Calculated properties

crystal	symmetry	case	theory	remark	result
TiTaIrCo5	Pmm2	-	r2SCAN	-	N(E) within ~0.2 eV of E_F 0.754 states/eV per atom; Voigt–Reuss–Hill shear modulus 147.9 GPa; VRH Young's modulus 374.1 GPa; Hill-averaged Poisson ratio 0.265; longitudinal acoustic velocity (polycrystalline average) 6.103 km/s; transverse sound velocity v_t of the polycrystalline aggregate 3.453 km/s
NbBaSb₂	R3̄m	-	optB88-vdW	-	N(E) within ~0.2 eV of E_F 0.805 states/eV per atom; average Fermi velocity 2.732 10⁵ m/s
HfCuGa	P-62m	-	PBEsol	-	N(E) within ~0.2 eV of E_F 0.290 states/eV per atom; Voigt–Reuss–Hill shear modulus 82.06 GPa; VRH Young's modulus 207.3 GPa; elastic modulus C11 246.8 GPa; elastic modulus C12 85.20 GPa; elastic modulus C13 109.9 GPa
HfZr4CN4	R3m	+1% uniaxial strain along [1-100]	vdW-DF-C09	-	N(E) within ~0.2 eV of E_F 0.311 states/eV per atom
Mn2B	I4/mcm	+3% biaxial strain in the (001) plane	LDA	-	N(E) within ~0.2 eV of E_F 0.790 states/eV per atom
AgPt₆Sc	P4/mmm	-	PBEsol	-	N(E) within ~0.2 eV of E_F 0.924 states/eV per atom; Voigt–Reuss–Hill shear modulus 88.86 GPa; VRH Young's modulus 236.4 GPa; elastic modulus C11 315.7 GPa; elastic modulus C12 192.7 GPa; elastic modulus C13 186.4 GPa
Bi₈AuAg	C222	keeping the AgAuSn₈ lattice	PBEsol	doubtful	N(E) within ~0.2 eV of E_F 0.452 states/eV per atom
TaSrSb₂	R3̄m	-	revTPSS	-	N(E) within ~0.2 eV of E_F 0.716 states/eV per atom; average Fermi velocity 3.302 10⁵ m/s